First-principles data

BaAs2O6 in No. 5 was studied in r²SCAN+rVV10, where its shear modulus G equals 32 GPa and its Young's modulus equals 82 GPa. When BN (F-43m) is measured, the thermal conductivity is 7.4 W/(cm K) (zincblende). Within Boltzmann equation in r²SCAN, BN in F-43m (temperature: 300) is found to have a directionally averaged lattice contribution to the thermal conductivity at 300 K (DFT, r2SCAN) of 850.0 W m⁻¹ K⁻¹, a 300 K lattice thermal conductivity (LTC) in the lowest-κ direction from r2SCAN Boltzmann transport calculations of 849.76 W m⁻¹ K⁻¹, a κph anisotropy ratio (max/min, 300 K, r2SCAN-BTE) of 1.00, an average phonon linewidth-to-frequency ratio at 300 K from the Boltzmann transport equation with r2SCAN of 0.00 % and a relative coherence contribution to the lattice thermal conductivity at 300 K (BTE, r2SCAN) of 0.00 %. Within r2SCAN, Mo2ZnGa7 in No. 166 is found to have a volume per atom of 20.0 Å^3/atom. ordered Cs0.5Rb1.5SeHI in No. 160 was studied in HSE06, where its theoretical energy band gap equals 4.17 eV. Within r2SCAN, HfIr6InB in No. 129 is found to have a density of 18.50 g/cm³, a decomposition energy (negative if stable) of -13 meV per atom, an atomization energy per atom of 6.98 eV atom⁻¹ and a density of states at the Fermi energy of 0.39 per eV per atom. BaSnIr2O6 in No. 12 was studied in HSE06, where its theoretical energy band gap equals 3.03 eV. InS in No. 160 (carriers: electrons) was studied in PBEsol, with HSE06's band energies, where its acoustic phonon contribution to electron resistivity (to the nearest 5%) equals 5 % and its conduction-band density-of-states mass from the HSE06 band structure equals 0.18 m0. The (111) surface of Ba2Si3O6(TeO3)2 in No. 198 was studied in r2SCAN, where its surface formation energy equals 0.90 J/m^2. Ca2YC6 in I4/mmm was studied in r2SCAN, where its volume per atom equals 14.9 Å^3/atom. Within r²SCAN+U, LiCr(TeO3)2 in No. 143 is found to have a volume per atom of 13.6 Å^3/atom. Within r2SCAN, MgTeO4 in No. 65 is found to have a ΔEf of -1.75 eV atom⁻¹. Within r²SCAN+U, the (11-26) surface of Ca2Fe3Sb(PO4)6 in No. 146 (remark: perhaps lowered by a distortion) is found to have a surface formation energy of 0.88 J/m^2. Within r²SCAN+rVV10, In2BiAs2 in No. 187 is found to have a shear modulus G of 14 GPa and a Young's modulus of 39 GPa. Within r2SCAN, Ni4Be4P in R3m is found to have a minimum over directions of the r2SCAN phonon-limited resistivity ρ at 300 K of 12.20 μΩ·cm, a r2SCAN electrical resistivity anisotropy ratio (max/min) of 1.34, a phonon-limited resistivity at 77 K from the Ziman formula (r2SCAN) of 1.18 μΩ·cm, a temperature coefficient of the phonon-limited resistivity at 300 K in r2SCAN of 0.426 % per K, a Drude relaxation time at 300 K (r2SCAN) of 15.8 fs and a ħω_p (r²SCAN) of 4.82 eV. Within r2SCAN, ordered In0.5Al0.5P in No. 31 is found to have a shear modulus G of 42 GPa and a Young's modulus of 107 GPa. Tm2Re3Os in No. 194 was studied in r2SCAN, where its ΔEf equals -0.36 eV atom⁻¹. Zr2Mo3Al in No. 194 (spin-orbit: if heavy) was studied in linear response in r²SCAN, where its electron-phonon coupling parameter λel-ph equals 0.54. Bi2GaAsTe6 in No. 146 was studied in HSE06, where its theoretical energy band gap equals 0.89 eV. Within rev-vdW-DF2, InGeSe3 in No. 162 is found to have a volume per atom of 25.9 Å^3/atom. Within r²SCAN+rVV10, ordered K1.5Na0.5Sn2O3 in No. 146 is found to have a ΔEf of -1.60 eV atom⁻¹. Within r²SCAN, at 300 K with vibrations, HfZr2N4 in No. 227 is found to have a mean atomic volume at T = 300 K (r²SCAN, lattice vibrations included) of 13.61 Å^3/atom. Within Boltzmann equation in r²SCAN, Si16BC14N in No. 111 is found to have a κph anisotropy ratio (max/min, 300 K, r2SCAN-BTE) of 1.22, a 300 K lattice thermal conductivity (LTC) in the lowest-κ direction from r2SCAN Boltzmann transport calculations of 241.57 W m⁻¹ K⁻¹, an average phonon linewidth-to-frequency ratio at 300 K from the Boltzmann transport equation with r2SCAN of 0.16 %, a directionally averaged lattice thermal conductivity κL at 300 K from the r2SCAN phonon BTE of 277.56 W m⁻¹ K⁻¹ and a direction-averaged κL (r2SCAN, 300 K, 20 nm grains) of 28.8 W m⁻¹ K⁻¹. Within rev-vdW-DF2, WSiP3 in No. 166 is found to have a volume per atom of 18.0 Å^3/atom. Tb2ScNi6Al9 in No. 191 was studied in r2SCAN, where its phonon-limited resistivity along the most conductive direction at 300 K equals 12.98 μΩ·cm, its maximum-to-minimum directional resistivity ratio equals 2.49, its phonon-limited resistivity at 77 K from the Ziman formula (r2SCAN) equals 3.20 μΩ·cm, its temperature coefficient of the phonon-limited resistivity at 300 K in r2SCAN equals 0.373 % per K, its Drude relaxation time at 300 K (r2SCAN) equals 13.9 fs and its ħω_p (r²SCAN) equals 4.03 eV. Within r2SCAN, Li24B3As3(PO4)8 in P321 is found to have a theoretical EP at the smallest direct gap of 3.17 eV. Within r²SCAN+rVV10, the (311) surface of Cs2ZrO3 in Cmcm is found to have a surface formation energy of 0.57 J/m^2. Within r²SCAN, with independent particles, Nb15Si4N21 in No. 187 (gap: HSE06) is found to have a film thickness required to reach an optical density of 3 at 193 nm of 59 nm, a n_film(193 nm) of 2.60 and a film extinction coefficient at 193 nm of 1.73. Ba3Zr2O7 in No. 139 was studied in HSE06, where its magnetic moment per atom equals 0.00 μB per atom. Within Boltzmann equation in the hybrid HSE06, MgSnVO3F3 in No. 14 (remark: without scattering by spins) is found to have a κL,max/κL,min (HSE06, 300 K) of 1.6, a HSE06 lattice thermal conductivity along the least conductive direction at 300 K of 7.34 W m⁻¹ K⁻¹ and an average lattice thermal conductivity at 300 K from the Boltzmann transport equation (HSE06) of 9.47 W m⁻¹ K⁻¹. Sm3NbO7 in No. 14 was studied in HSE06 (remark: 4f levels left out), where its theoretical energy band gap equals 4.58 eV. Within r2SCAN, W3Ni3B2 in No. 189 is found to have a density of 13.89 g/cm³, a decomposition energy (negative if stable) of 153 meV per atom, an atomization energy per atom of 6.43 eV atom⁻¹ and a density of states at the Fermi energy of 0.18 per eV per atom. Within r2SCAN, Cu3H2 in R-3c is found to have a shear modulus G of 44 GPa and a Young's modulus of 120 GPa.